Computed values

| crystal | symmetry | system | theory | remark | equilibrium activation energy of diffusion by vacancies, from its most stable site [eV] |
|---|---|---|---|---|---|
| W | Pm-3n | dissolved Au | PBEsol on r²SCAN geometries | the same calculation in r2SCAN missed its lab check on differences between solutes | 6.66 |
| hexagonal Os (osmium) | P6_3/mmc, no. 194 | Nb solute | optB86b-vdW on r²SCAN geometries | the same calculation in r2SCAN missed its lab check on differences between solutes | 6.22 |
| hexagonal Zr (zirconium) | P6_3/mmc, no. 194 | Cd solute | optB86b-vdW on r²SCAN geometries | the same calculation in r2SCAN missed its lab check on differences between solutes | 2.85 |
| hexagonal Ti (titanium) | P6_3/mmc, no. 194 | Ru solute | r²SCAN | this method missed its lab check on differences between solutes; this route is in doubt | 2.80 |
| hexagonal Hf (hafnium) | P6_3/mmc, no. 194 | Zr solute | PBEsol on r²SCAN geometries | the same calculation in r2SCAN missed its lab check on differences between solutes | 3.24 |